Formula, Symmetry, Case, Functional, Theoretical bandgap energy [eV]
Pb2Ge2STe3, R3m, +3.6% biaxial strain in the (0001) plane, RS-DDH, 0.90